DFT results

Crystal & Symmetry & Case & Theory & Remark & Result \\
\hline
Si & - & (O$_{\mathrm{i}}$ + C$_{\mathrm{Si}}$) complex, q = 0 & r2SCAN & such values missed their lab check; one k-point can split like atoms by about 0.3 eV; the frozen core may make Si's shifts 10 to 20% too large & initial-state Si 2p core-level binding-energy shift relative to the perfect crystal, averaged over 2 atoms 3.8 Å from the defect center -0.22 eV; Si 2p binding energy shift relative to defect-free bulk in the initial-state approximation (single atom 4.4 Å from the defect centre) 0.02 eV; Si 2p binding energy shift relative to defect-free bulk in the initial-state approximation (single atom 4.7 Å from the defect centre) -0.13 eV; Si 2p binding energy shift relative to defect-free bulk in the initial-state approximation (single atom 5.0 Å from the defect centre) -0.03 eV \\
4H-SiC & P6$_3$mc & (V$_{\mathrm{C}}$ + B$_{\mathrm{Si}}$) complex, 4H, q = -1, C site (4 × Si at 1.88–1.90 Å) + Si site (4 × C at 1.88–1.89 Å) & r2SCAN & such values missed their lab check; the frozen core may make Si's shifts 10 to 20% too large & Si 2p binding energy shift relative to defect-free bulk in the initial-state approximation (single atom 2.3 Å from the defect centre) -0.14 eV; Si 2p binding energy shift from the defect-free crystal in the initial-state approximation, for one atom 2.5 Å from the defect centre (lower value of 2 site types at this distance) -1.11 eV; initial-state ΔE$_B$(Si 2p) w.r.t. perfect crystal (one atom at r = 2.5 Å from defect center, higher-valued of 2 site types at this r) -0.58 eV; initial-state Si 2p core-level binding energy shift relative to the pristine crystal, averaged over 2 atoms at 3.1 Å from the defect center (lower value of 2 inequivalent site types at that distance) -0.34 eV; initial-state ΔE$_B$(Si 2p) w.r.t. perfect crystal (one atom at r = 3.1 Å from defect center, higher-valued of 2 site types at this r) -0.31 eV; initial-state Si 2p core-level binding-energy shift relative to the perfect crystal, averaged over 3 atoms 3.7 Å from the defect center -0.16 eV \\